First-principles data

With transition-state theory on RPBE//r2SCAN+rVV10, we obtain for the reaction O-Co(C5H5)* + H2O2 → O-Co(OOH)* + CpH (co-reactant's ligand exchange; following O-H* + CoCp2 → O-Co(C5H5)* + CpH; the grafted Co is bonded to one O and one OH of the surface) on low-cristobalite SiO₂(101) with 4.9 single silanol groups per square nanometre (1.63 nm² simulation cell) (remark: r2SCAN+rVV10 missed its lab check on barriers; a lower path may exist; a spin crossing wasn't calculated; the reference surface isn't in its lowest form; the reference surface relaxed to a lower form; the surface rearranged as it relaxed) a log10(rate/s⁻¹) per free site from the gas at 1 Torr, 100 °C of -5.1, a log10(rate/s⁻¹) per free site from the gas at 1 Torr, 200 °C of -3.7, a log10(rate/s⁻¹) per free site from the gas at 1 Torr, 300 °C of -2.9, a log10(rate/s⁻¹) per free site from the gas at 1 Torr, 400 °C of -2.2, a lg(k/s⁻¹), adsorbed state → TS, at 100 °C of 0.2 and a lg(k/s⁻¹), adsorbed state → TS, at 200 °C of 3.1. Calculations on the etch step (*Ge)GeH2(OH) + H2O(g) → *GeH + GeH2(OH)2(g) (H2O breaking the last Ge-Ge back bond) on Ge(111) with a monolayer of H (one on each outermost Ge atom) (lateral cell size: 1.25 nm²) with transition-state theory on RPBE//r2SCAN+rVV10 (remark: r2SCAN+rVV10 missed its lab check on barriers) yield a log10(r/s⁻¹) for barrier crossing per vacant site from the gas at 1 Torr and 25 °C of -22.5, a log10(r/s⁻¹) for barrier crossing per vacant site from the gas at 1 Torr and 250 °C of -11.9 and a log10(r/s⁻¹) for barrier crossing per vacant site from the gas at 1 Torr and 600 °C of -6.1.